Computed values

Crystal	Symmetry	System	Theory	Remark	Result
hexagonal Sc4SnC2Se(11-20) slab	P-6m2, no. 187	5.1 Å film	HSE06	doubtful: it includes the strain energy of another functional's geometry	surface energy 1.59 J/m²
Sb3AsS6	-	neutral sulfur vacancy (V_S) (site 5 of 6) in a sheet, 40-atom cell	HSE06	doubtful	ionization potential 5.58 eV